Computed values

We ran r2SCAN on Pt2Cu2Zn in I4/mmm, #139 and found that its density is 14.56 g/cm³, its cohesive energy is 4.46 eV/atom and its states at Fermi level is 0.289 per eV per atom.

When YRhH3 in Pm-3m, #221 is calculated with PBEsol, the density is 6.81 g/cm³ and the states at Fermi level is 0.33 per eV per atom.

We ran r²SCAN+rVV10 on YInSe2 in R-3m, #166 and found that its density is 5.36 g/cm³, its energy above competing phases is 33 meV/atom and its cohesive energy is 4.60 eV/atom.

When SrPd2P2 in I4/mmm is calculated with r2SCAN, the density is 6.78 g/cm³, the energy above competing phases is 6 meV/atom and the states at Fermi level is 0.36 per eV per atom.

We ran r2SCAN on LiPtZnSb in F-43m, #216 and found that its density is 9.89 g/cm³, its energy above competing phases is 179 meV/atom, its cohesive energy is 3.25 eV/atom and its states at Fermi level is 0.23 per eV per atom.

We ran r2SCAN on AuAlGeSe4 in C2, #5 and found that its density is 5.25 g/cm³, its energy above competing phases is 35 meV/atom and its cohesive energy is 3.49 eV/atom.

We ran r²SCAN+rVV10 on Ba(SH)(SeH) in P-1, #2 and found that its density is 3.49 g/cm³, its energy above competing phases is 18 meV/atom and its cohesive energy is 3.58 eV/atom.

When KVWO6 in Cc is calculated with PBEsol, the density is 4.67 g/cm³.

We ran r2SCAN on NaI2O4F3 in C2/m, #12 and found that its density is 4.41 g/cm³.

When LaBiO2Te in P4/nmm, #129 is calculated with r²SCAN+rVV10, the density is 8.04 g/cm³, the energy above competing phases is 22 meV/atom and the cohesive energy is 5.17 eV/atom.

When CsCN (cubic, Pm-3m) is measured, the density is 3.34 g/cm³ (298 K). When caesium cyanide in Pmmn, #59 is calculated with r2SCAN, the density is 2.80 g/cm³, the energy above competing phases is 99 meV/atom and the cohesive energy is 4.73 eV/atom.

When PbTaSe2 in P-6m2 is calculated with r²SCAN+rVV10, the density is 9.41 g/cm³, the energy above competing phases is -29 meV/atom, the cohesive energy is 4.98 eV/atom and the states at Fermi level is 0.43 per eV per atom.

When K2CuNbS4 in Fddd, #70 is calculated with r²SCAN+rVV10, the density is 2.94 g/cm³, the energy above competing phases is -5 meV/atom and the cohesive energy is 4.36 eV/atom.

When lithium aluminium chloride in I-4, #82 is calculated with r²SCAN+rVV10, the density is 1.95 g/cm³, the energy above competing phases is 5 meV/atom and the cohesive energy is 3.72 eV/atom.

We ran r2SCAN on RbIr4Si3 in P4/mmm, #123 and found that its density is 10.03 g/cm³, its energy above competing phases is 106 meV/atom, its cohesive energy is 5.91 eV/atom and its states at Fermi level is 0.22 per eV per atom.

We ran r2SCAN on YIrGa in Pnma, #62 and found that its density is 10.25 g/cm³, its energy above competing phases is -26 meV/atom, its cohesive energy is 5.64 eV/atom and its states at Fermi level is 0.54 per eV per atom.

We ran r²SCAN+rVV10 on KNaTe in Pnma and found that its density is 3.16 g/cm³, its energy above competing phases is -53 meV/atom and its cohesive energy is 2.73 eV/atom.

We ran r²SCAN+rVV10 on elpasolite Cs2KYF6 and found that its density is 4.11 g/cm³, its energy above competing phases is -21 meV/atom and its cohesive energy is 4.85 eV/atom.

We ran r2SCAN on SrAgP in P63/mmc, #194 and found that its density is 5.38 g/cm³, its energy above competing phases is -56 meV/atom and its cohesive energy is 3.57 eV/atom.

In experiments on Na2Si2O5 (monoclinic, P21/c), the density is 2.6 g/cm³. When disodium disilicate in Pna21, #33 is calculated with r2SCAN, the density is 2.60 g/cm³, the energy above competing phases is -9 meV/atom and the cohesive energy is 5.58 eV/atom.

We ran r2SCAN on Cs3Ag2Ge2Cl9 in Cm, #8 and found that its density is 3.69 g/cm³ and its energy above competing phases is 26 meV/atom.

We ran r2SCAN on RbHClF in R3m, #160 and found that its density is 2.15 g/cm³ and its energy above competing phases is 25 meV/atom.

When full-Heusler Co2MnAl is calculated with r2SCAN, the density is 7.31 g/cm³, the cohesive energy is 4.42 eV/atom and the states at Fermi level is 0.41 per eV per atom.

When Ra3BaPt2 in P3m1, #156 is calculated with r2SCAN, the density is 6.86 g/cm³, the energy above competing phases is 2 meV/atom, the cohesive energy is 3.63 eV/atom and the states at Fermi level is 0.44 per eV per atom.